Calculated properties

Crystal & Symmetry & Functional & Result \\
\hline
Mn3Ni3AsP2 & P-62m & DFT (r2SCAN) & shortest Ni–P bond length 2.24 Å; shortest Ni–As bond length 2.40 Å; shortest Mn–As bond length 2.51 Å \\
CeAmCl6 & P-6, #174 & r²SCAN+U & shortest Am–Cl bond length 2.90 Å; shortest Ce–Cl bond length 2.92 Å \\
RhPaTe2 & P21/m, #11 & r²SCAN+rVV10 & shortest Rh–Te bond length 2.67 Å; shortest Rh–Pa bond length 2.69 Å \\
Rb4ZrO4 & P-1 & DFT (r2SCAN) & shortest Zr–O bond length 1.98 Å; shortest Rb–O bond length 2.78 Å \\
Li2Mn3SnO8 & Cmc21, #36 & r²SCAN+U & shortest Li–O bond length 1.82 Å; shortest Mn–O bond length 1.89 Å; shortest Sn–O bond length 2.03 Å \\
Hf3Al7 & C2/m & DFT (r2SCAN) & Al–Al nearest-neighbor distance 2.77 Å; shortest Hf–Al bond length 2.79 Å \\
Al2AsP & I-42d & DFT (r2SCAN) & shortest Al–P bond length 2.38 Å; shortest Al–As bond length 2.45 Å \\
Sc2ZnSn & P4/mmm, #123 & DFT (r2SCAN) & shortest Sc–Sn bond length 3.04 Å; shortest Sc–Zn bond length 3.04 Å \\
LaC6N9 & Cmcm, #63 & DFT (r2SCAN) & shortest C–N bond length 1.17 Å; shortest La–N bond length 2.58 Å \\
Ti4Mn3Ga & Pmmm & DFT (r2SCAN) & shortest Ti–Mn bond length 2.53 Å; shortest Ti–Ga bond length 2.69 Å \\
Cs3BiCl6 & C2/c, #15 & r²SCAN+rVV10 & shortest Bi–Cl bond length 2.69 Å; shortest Cs–Cl bond length 3.34 Å \\
MgAuZn11 & C2/m, #12 & DFT (r2SCAN) & Zn–Zn nearest-neighbor distance 2.51 Å; shortest Au–Zn bond length 2.61 Å; shortest Mg–Zn bond length 3.06 Å \\
PtC10N2H10Cl2 & P-1, #2 & r²SCAN+rVV10 & shortest H–C bond length 1.08 Å; shortest N–C bond length 1.34 Å; shortest N–Pt bond length 2.01 Å; shortest Pt–Cl bond length 2.31 Å \\
Hf4MnPd & P4/mmm, #123 & DFT (r2SCAN) & shortest Hf–Pd bond length 2.87 Å; shortest Hf–Mn bond length 2.94 Å \\
C26H10F8 & P-1, #2 & r²SCAN+rVV10 & shortest C–H bond length 1.08 Å; shortest C–F bond length 1.33 Å; C–C nearest-neighbor distance 1.36 Å \\
YPd3Si2 & C2/m, #12 & DFT (r2SCAN) & shortest Pd–Si bond length 2.35 Å; shortest Y–Si bond length 3.04 Å; shortest Y–Pd bond length 3.05 Å \\
Ga5Sn & Cmmm, #65 & DFT (r2SCAN) & Ga–Ga nearest-neighbor distance 2.74 Å; shortest Ga–Sn bond length 3.02 Å \\
HfTe2 & R-3m, #166 & r²SCAN+rVV10 & shortest Hf–Te bond length 2.88 Å \\
MgFeNi2C & P4/mmm & DFT (r2SCAN) & shortest Fe–C bond length 1.90 Å; shortest Ni–C bond length 1.91 Å; shortest Mg–Ni bond length 2.69 Å \\
Tl2CeCl6 & P21/c, #14 & r²SCAN+rVV10 & shortest Ce–Cl bond length 2.62 Å; shortest Tl–Cl bond length 3.20 Å \\
Nb2VRu9 & P4/mmm, #123 & DFT (r2SCAN) & Ru–Ru nearest-neighbor distance 2.65 Å; shortest V–Ru bond length 2.65 Å; shortest Nb–Ru bond length 2.72 Å \\
RbLu(NH2)4 & C2/c, #15 & DFT (r2SCAN) & shortest N–H bond length 1.02 Å; shortest Lu–N bond length 2.30 Å; shortest Rb–N bond length 3.03 Å \\
Cs2PrBiS4 & P2/m, #10 & r²SCAN+rVV10 & shortest Bi–S bond length 2.86 Å; shortest Pr–S bond length 2.88 Å; shortest Cs–S bond length 3.46 Å \\
Li3Y2NpSe6 & C2/m, #12 & DFT (r2SCAN) & shortest Li–Se bond length 2.80 Å; shortest Y–Se bond length 2.86 Å; shortest Np–Se bond length 2.93 Å \\
ordered Sr0.5Ca0.5F2 & I41/amd, #141 & DFT (r2SCAN) & shortest Ca–F bond length 2.39 Å; shortest Sr–F bond length 2.48 Å \\
LaInTe2 & R-3m, #166 & r²SCAN+rVV10 & shortest La–Te bond length 3.23 Å; shortest In–Te bond length 3.41 Å \\
LaCu6Ge2 & P4/mmm, #123 & DFT (r2SCAN) & shortest Cu–Ge bond length 2.44 Å; Cu–Cu nearest-neighbor distance 2.49 Å; shortest La–Ge bond length 3.23 Å \\
Hg2Te2O7 & C2/c, #15 & DFT (r2SCAN) & shortest Te–O bond length 1.90 Å; shortest Hg–O bond length 2.04 Å \\
Ba5Si & C2/m & DFT (r2SCAN) & shortest Ba–Si bond length 3.36 Å; Ba–Ba nearest-neighbor distance 3.70 Å \\
Sr8PtBi5 & I-4 & r²SCAN+rVV10 & shortest Sr–Pt bond length 3.18 Å; shortest Sr–Bi bond length 3.32 Å \\
ZnInGaTe2S2 & P1, #1 & r²SCAN+rVV10 & shortest Ga–S bond length 2.30 Å; shortest Zn–S bond length 2.34 Å; shortest In–S bond length 2.50 Å; shortest Ga–Te bond length 2.62 Å \\
K2AgAs & Cmcm, #63 & r²SCAN+rVV10 & shortest Ag–As bond length 2.54 Å; shortest K–As bond length 3.38 Å \\